DFT-LDA run on monoclinic Ba2BiSbO6 (C2/m, No. 12) (remark: doubtful: it includes the strain energy of another functional's geometry) finished: ΔE_mix vs. P-1 BaBiO3 and P-1 BaSbO3 = -123.6 meV per atom